Nb3Pd2 (I4/mmm) was studied in PET-OMAD-S (machine-learned potential), where its bulk modulus equals 195 GPa.

C13H17F2N5O2Pt (P-1) was studied in r2SCAN+D3(BJ), where its bulk modulus equals 13 GPa.